First-principles data

| Compound | Symmetry | Case | Theory | Result |
|---|---|---|---|---|
| Ti2Zr | Cmcm, #63 | - | DFT-r2SCAN | formation energy from the elements 0.05 eV per atom |
| Cl3O3Ta2 | Pmmm, #47 | gap: G0W0, wavelength: 589, thickness: 500 | G0W0@r2SCAN | calculated target G0W0 bandgap for the scissors-shifted spectrum 2.56 eV; calculated E_g^G₀W₀ 2.56 eV |
| N4YZr5 | C2/m, #12 | - | DFT-r2SCAN | modulus of elasticity in shear 105 GPa; modulus of elasticity in tension 263 GPa |
| SrPtO2 | Pmmm | - | DFT-r2SCAN | theoretical density 9.12 g cm⁻³; decomposition energy (negative if stable) 189 meV per atom; E_coh 4.98 eV per atom |